DFT results

Crystal  Theory  Energy from the start [eV]
HfO2: the (−111) surface of monoclinic HfO2 with 1 N, 1 O and 2 H added, structure ec4c46  Ours   (PBEsol)  -0.10
SiC: 4H-SiC with 2 C and 1 O added, and 1 Si removed, structure ca16c4  Ours   (PBEsol)  -4.06